{"formula": "Y8Si3Te3Se", "sg": "R-3m, rhombohedral", "xc": "optPBE-vdW", "density of states within about 0.4 eV of the Fermi level [states/eV per atom]": 0.406}
{"formula": "Hf3MoC4", "sg": "P-1, triclinic", "case": "B substitutional on C (next to 5 Hf and 1 Mo), 1 in 16", "xc": "HSE06", "density of states within about 0.4 eV of the Fermi level [states/eV per atom]": 0.245}
{"formula": "SrCu2O3", "sg": "Cmmm, orthorhombic", "case": "C substitutional on O (6-fold site), 16.7% C", "xc": "PBEsol", "density of states within about 0.4 eV of the Fermi level [states/eV per atom]": 0.488}
{"formula": "Sn7Ge3Si4", "sg": "Cm", "xc": "LDA", "density of states within about 0.4 eV of the Fermi level [states/eV per atom]": 0.183}
{"formula": "Ti5TaN6", "sg": "C2/m, monoclinic", "case": "neutral vacancy on the Ti sublattice (site 2 of 3), 36-atom cell", "xc": "r2SCAN", "density of states within about 0.4 eV of the Fermi level [states/eV per atom]": 0.381}
{"formula": "BaSrHg4", "sg": "F-43m", "xc": "r2SCAN+rVV10", "density of states within about 0.4 eV of the Fermi level [states/eV per atom]": 0.664}
{"formula": "Zr2Fe3Ni", "sg": "P6_3/mmc, hexagonal", "case": "neutral vacancy on the Ni sublattice, 36-atom cell", "xc": "HSE06", "remark": "doubtful: the run may have ended in a false, metastable or unconverged electronic or spin state", "density of states within about 0.4 eV of the Fermi level [states/eV per atom]": 0.580, "spin polarisation near the Fermi level [%]": 5.08, "net spin moment of the cell [μB]": 1.028, "largest spin moment on one atom [μB]": 2.982}
{"formula": "VRu2Ga", "sg": "Fm-3m, cubic", "case": "neutral Ru-on-Ga antisite defect, 32-atom cell", "xc": "PBEsol", "density of states within about 0.4 eV of the Fermi level [states/eV per atom]": 0.424}